According to r2SCAN ΔSCF on r2SCAN+rVV10 geometries, a surface Al atom (bonded to 6 Ru and 4 Al, and to Ta of the adsorbate; level with the adsorbate-free surface's top heavy atom) beside intact adsorbed TaF5 on pristine RuAl(110) (adsorbate coverage of 1.00 per nm²) (remark: its lab check passed, but had no case like this; its calibration, in a metal, may not carry over) has an Al 2p3/2 core-electron binding energy (CEBE) from E_F on a scale anchored to one measured line of 71.80 eV.